Calculated properties

Formula, Symmetry, Theory, Result
ScAgS2, "R3m, rhombohedral", "the study of doping limits (r2SCAN+rVV10, against HSE06's band edges)", E_CBM − E_pin for n-type doping 0.89 eV
In3AsP2, Cc, "the study of doping limits (r2SCAN+rVV10, against HSE06's band edges)", E_CBM − E_pin for n-type doping -0.929 eV; p-type Fermi-level pinning energy above the valence-band maximum -0.56 eV
InSb2S4I, "C2/m, monoclinic", "the study of doping limits (r2SCAN+rVV10, against HSE06's band edges)", E_CBM − E_pin for n-type doping 0.40 eV
Ca3BN3, "P4/mmm, tetragonal", "the study of doping limits (r2SCAN, against HSE06's band edges)", E_CBM − E_pin for n-type doping -0.76 eV; p-type Fermi-level pinning energy above the valence-band maximum -0.01 eV
Cd3Cu2P10, "R3m, rhombohedral", "the study of doping limits (r2SCAN+rVV10, against HSE06's band edges)", E_CBM − E_pin for n-type doping 0.40 eV; p-type Fermi-level pinning energy above the valence-band maximum 0.80 eV; lower of the n-type and p-type doping limits 0.40 eV
ordered Mg0.25Cd0.75Te, "Amm2, orthorhombic", "the study of doping limits (r2SCAN, against HSE06's band edges)", E_CBM − E_pin for n-type doping -0.26 eV; p-type Fermi-level pinning energy above the valence-band maximum -0.02 eV
paratellurite (TeO2), -, "the study of doping limits (r2SCAN+rVV10, against HSE06's band edges)", E_CBM − E_pin for n-type doping 1.06 eV
Sn3SiO5, "P21, monoclinic", "the study of doping limits (r2SCAN, against HSE06's band edges)", E_CBM − E_pin for n-type doping 1.04 eV; p-type Fermi-level pinning energy above the valence-band maximum 0.54 eV
Al2SiTe, "I-42d, tetragonal", "the study of doping limits (r2SCAN, against HSE06's band edges)", E_CBM − E_pin for n-type doping 0.06 eV; p-type Fermi-level pinning energy above the valence-band maximum 0.49 eV
LiLa(CN2)2, P21/m, "the study of doping limits (r2SCAN, against HSE06's band edges)", E_CBM − E_pin for n-type doping 0.38 eV; p-type Fermi-level pinning energy above the valence-band maximum 1.90 eV
W2Y2O9, "P21/c, monoclinic", "the study of doping limits (r2SCAN, against HSE06's band edges)", E_CBM − E_pin for n-type doping 0.60 eV; p-type Fermi-level pinning energy above the valence-band maximum 1.51 eV
Zn3K2SiAs4, "C222, orthorhombic", "the study of doping limits (r2SCAN+rVV10, against HSE06's band edges)", E_CBM − E_pin for n-type doping 0.34 eV; p-type Fermi-level pinning energy above the valence-band maximum -0.11 eV
Zn2TaN3, Cmc21, "the study of doping limits (r2SCAN, against HSE06's band edges)", E_CBM − E_pin for n-type doping 0.30 eV; p-type Fermi-level pinning energy above the valence-band maximum 1.26 eV; lower of the n-type and p-type doping limits 0.30 eV
ZnTe, -, "the study of doping limits (r2SCAN+rVV10, against HSE06's band edges)", E_CBM − E_pin for n-type doping 0.52 eV; p-type Fermi-level pinning energy above the valence-band maximum -0.61 eV
stannite SnHgCu2Se4, "I-42m, tetragonal", "the study of doping limits (r2SCAN+rVV10, against HSE06's band edges)", E_CBM − E_pin for n-type doping -0.21 eV; p-type Fermi-level pinning energy above the valence-band maximum 0.12 eV
ordered Cd0.5Zn0.5S, "I-42d, tetragonal", "the study of doping limits (r2SCAN, against HSE06's band edges)", E_CBM − E_pin for n-type doping -0.42 eV; p-type Fermi-level pinning energy above the valence-band maximum -0.14 eV
AgLa3SiS7, "P63, hexagonal", "the study of doping limits (r2SCAN, against HSE06's band edges)", E_CBM − E_pin for n-type doping 0.91 eV
Cd3TeS2, "Cc, monoclinic", "the study of doping limits (r2SCAN+rVV10, against HSE06's band edges)", E_CBM − E_pin for n-type doping -0.631 eV; p-type Fermi-level pinning energy above the valence-band maximum -0.06 eV
Zn2GaO2N, Cmc21, "the study of doping limits (r2SCAN, against HSE06's band edges)", E_CBM − E_pin for n-type doping -0.73 eV; p-type Fermi-level pinning energy above the valence-band maximum 2.26 eV
Ti3AlNaO8, "Cm, monoclinic", "the study of doping limits (r2SCAN, against HSE06's band edges)", E_CBM − E_pin for n-type doping 0.68 eV; p-type Fermi-level pinning energy above the valence-band maximum 2.48 eV
Sb2Se2S, "Pnma, orthorhombic", "the study of doping limits (r2SCAN+rVV10, against HSE06's band edges)", E_CBM − E_pin for n-type doping 0.33 eV; p-type Fermi-level pinning energy above the valence-band maximum 0.11 eV; larger of the n-type and p-type doping limits 0.33 eV
ZnSe, -, "the study of doping limits (r2SCAN+rVV10, against HSE06's band edges)", E_CBM − E_pin for n-type doping -0.04 eV; p-type Fermi-level pinning energy above the valence-band maximum -0.51 eV
RhSc3O6, "R-3, rhombohedral", "the study of doping limits (r2SCAN, against HSE06's band edges)", E_CBM − E_pin for n-type doping 1.317 eV; p-type Fermi-level pinning energy above the valence-band maximum -0.33 eV
ScInTe3, Cmc21, "the study of doping limits (r2SCAN+rVV10, against HSE06's band edges)", E_CBM − E_pin for n-type doping 0.002 eV; p-type Fermi-level pinning energy above the valence-band maximum -0.24 eV